Within r²SCAN, phosphorus at the carbon position paired with nitrogen at the carbon position (PC–NC) in 4H-silicon carbide (4H polytype, charge 0, Cs symmetry, atom: the defect's N, with 4 Si as neighbours) is found to have a largest eigenvalue of the on-site force-constant matrix (all other atoms held fixed) of 24.1 eV/Å², a second-largest eigenvalue of the single-atom Hessian (all other atoms frozen) of 14.5 eV/Å² and a minimum principal value of the onsite force-constant tensor Φ_ii (all other atoms clamped) of 12.1 eV/Å².

Within r2SCAN+rVV10//rev-vdW-DF2, BF/Ru(0001) (remark: the same calculation in rev-vdW-DF2 missed its lab check) is found to have an E_form (ref. BH3(g), HF(g), H2(g)) of -3.04 eV.